α-quartz SiO2 (P3221), vacancy of Si next to interstitial H, charge -1, atom: O with 1 Si at 1.56 Å, 1.4 Å from the defect by HSE06 ΔSCF on r2SCAN geometries (remark: such values missed their lab check) => O 1s core-level binding energy shift from the defect-free crystal -3.95 eV
clean (100)-oriented TiN surface, O atom (in O3Ru; bonded to Ru, and to Ti of the surface; one of 3 alike) of the adsorbed product of the step RuO4 → RuO3* + O*, adsorbed at an areal density of 0.86/nm² by r2SCAN ΔSCF on r2SCAN+rVV10 geometries (remark: not checked against measurements; may be in another magnetic state; the product may have lower forms) => O 1s binding energy shift relative to O bonded to Ru in gas-phase RuO4 (work function of the adsorbate-free surface added) -7.33 eV, initial-state O 1s chemical shift referenced to Ru-bonded O in the free RuO4 molecule, after adding the surface's pre-adsorption work function -4.37 eV, final-state contribution to the O 1s core-level shift relative to O bonded to Ru in gas-phase RuO4, with the work function of the adsorbate-free surface added -2.96 eV